{"formula": "trigonal YPt2Al3", "sg": "P-3m1", "case": "tin substituting for aluminum, 1-in-27 replacement", "xc": "r2SCAN", "substitution energy [eV]": 1.12}
{"formula": "monoclinic PbCdSn2Se4", "sg": "C2/m", "xc": "r2SCAN", "harmonic mean of the directional hole effective masses [mₑ]": 0.185, "modulus of rigidity (Hill average) [GPa]": 23.13, "Young's modulus E in the Hill approximation [GPa]": 59.72, "Poisson's ratio νH in the Hill approximation": 0.291, "polycrystalline longitudinal sound velocity [km s⁻¹]": 3.417, "polycrystalline shear wave velocity [km s⁻¹]": 1.856}
{"formula": "CsCl-type iron monosilicide", "case": "cobalt substituting for iron, 1-in-16 replacement", "xc": "r2SCAN", "density of states within about 0.4 eV of the Fermi energy [states/eV per atom]": 0.228, "spin polarization ratio near the Fermi energy [%]": 36.77, "total spin moment per cell [Bohr magnetons]": 1.711, "max. atomic spin moment ms [Bohr magnetons]": 0.930}
{"formula": "orthorhombic MgZnS2", "sg": "Pmc21", "case": "(010)-oriented surface, slab thickness = 6.8 Å", "xc": "HSE06", "theoretical E_gap [eV]": 4.02}
{"formula": "rhombohedral VMo6", "sg": "R-3m", "case": "(0001)-oriented surface, slab thickness = 12.6 Å", "xc": "HISS", "remark": "doubtful: it includes the strain energy of another functional's geometry", "γ_surf [J/m^2]": 3.61}
{"formula": "cubic ScPt7", "sg": "Fm-3m", "case": "palladium substituting for platinum (next to 10 Pt and 2 Sc), 1-in-28 replacement", "xc": "PBEsol", "density of states within about 0.4 eV of the Fermi energy [states/eV per atom]": 0.939}
{"formula": "trigonal BaInSnH", "sg": "P3m1", "case": "gallium substituting for indium, dopant: Ga, 11.1%", "xc": "HSE06", "theoretical largest eigenvalue gap in the neighborhood of the Fermi level [eV]": 0.782, "theoretical E_LUMO − E_HOMO [eV]": 0.782}
{"formula": "parahibbingite (H3Fe2O3Cl)", "case": "copper substituting for iron (4-fold site), 1-in-8 replacement", "xc": "HISS", "remark": "doubtful", "theoretical largest eigenvalue gap in the neighborhood of the Fermi level [eV]": 2.359}
{"formula": "orthorhombic NiCu3O6", "sg": "Cmmm", "case": "nitrogen substituting for oxygen (4-fold site), 1-in-18 replacement", "xc": "r2SCAN", "remark": "doubtful: the cell's symmetry or starting geometry may have kept it from a lower structure", "density of states within about 0.4 eV of the Fermi energy [states/eV per atom]": 0.324, "spin polarization ratio near the Fermi energy [%]": -31.35, "total spin moment per cell [Bohr magnetons]": 5.966, "max. atomic spin moment ms [Bohr magnetons]": 0.855}
{"formula": "trigonal CoAg2Cu3", "sg": "P-3m1", "case": "(10-10)-oriented surface, slab thickness = 9.2 Å", "xc": "LDA", "density of states within about 0.2 eV of the Fermi energy [states/eV per atom]": 0.961, "max. atomic spin moment ms [Bohr magnetons]": 0.000}
{"formula": "tetragonal MnAgAl2", "sg": "P4/mmm", "case": "(110)-oriented surface, slab thickness = 3.9 Å", "xc": "r2SCAN", "average nearest-neighbor distance ⟨dNN⟩ [Å]": 2.695, "extent of the slab's atomic coordinates along the surface normal [Å]": 2.292, "shortest interatomic distance [Å]": 2.677}
{"formula": "Cu3Sn", "case": "(0001)-cut slab, slab thickness of about 8 Å", "xc": "PBEsol", "theoretical E_gap [eV]": 0.00}